Within PBEsol on r2SCAN+rVV10 geometries, a freestanding ZrO2 membrane with (011) faces and 8 cation layers, derived from the polar oIII polymorph (Pca2_1) (P along c, 1 F⁻ adsorbed on the P+ surface and 1 F substituting for O on the P− surface per 38 Å²) (remark: not checked against measurements; rough, as the bare film leaves this phase) is found to have an energy of reaction of HF with the clean slab to give surface charges and H2O, per charge pair (negative if downhill) of -1.606 eV.